Computed values

| compound | symmetry | case | functional | result |
|---|---|---|---|---|
| PrAlH6 | R-3m | interstitial H | the study of a defect (r2SCAN, against HSE06's band edges) | defect formation enthalpy at mid-gap E_F under the growth conditions most favourable to the defect 0.65 eV |
| Ba(N₃)₂ (barium diazide) | #11 | hydrogen at an interstitial site (Hᵢ) | the study of a defect (r2SCAN, against HSE06's band edges) | defect formation enthalpy at mid-gap E_F under the growth conditions most favourable to the defect 1.62 eV; ΔE_form(H_i, q = +1) at the VBM -0.53 eV |
| Au₂Re₃Se₆ | #15 | hydrogen at an interstitial site (Hᵢ) | the study of a defect (r2SCAN, against HSE06's band edges) | defect formation enthalpy at mid-gap E_F under the growth conditions most favourable to the defect 1.45 eV; ΔE_form(H_i, q = +1) at the VBM 0.85 eV |
| Cu₂Mg₃S₄ | #166 | phosphorus at the sulfur position (P(S)) | the study of a defect (r2SCAN, against HSE06's band edges) | defect formation enthalpy at mid-gap E_F under the growth conditions most favourable to the defect 0.99 eV |
| Tl₂U₂O₇ | #74 | nitrogen at the oxygen position (N(O)) | the study of a defect (r2SCAN, against HSE06's band edges) | defect formation enthalpy at mid-gap E_F under the growth conditions most favourable to the defect 3.80 eV |
| zinc aluminate spinel | #227 | silicon at the aluminum position (Si(Al)) | the study of a defect (r2SCAN, against HSE06's band edges) | defect formation enthalpy at mid-gap E_F under the growth conditions most favourable to the defect 0.18 eV |
| RbBa₃(N₃)Te₃ | #10 | hydrogen at an interstitial site (Hᵢ) | the study of a defect (r2SCAN, against HSE06's band edges) | defect formation enthalpy at mid-gap E_F under the growth conditions most favourable to the defect 1.75 eV; ΔE_form(H_i, q = +1) at the VBM 0.73 eV |
| spinel magnesium scandium sulfide | - | hydrogen at an interstitial site (Hᵢ) | the study of a defect (r2SCAN, against HSE06's band edges) | defect formation enthalpy at mid-gap E_F under the growth conditions most favourable to the defect 1.42 eV |